Simulation summary

compound, space group, method, electron-phonon coupling constant λ, average distance an electron travels between collisions at 300 K [nm]
TaWRu, Amm2, DFT-r2SCAN, 0.845, 2.955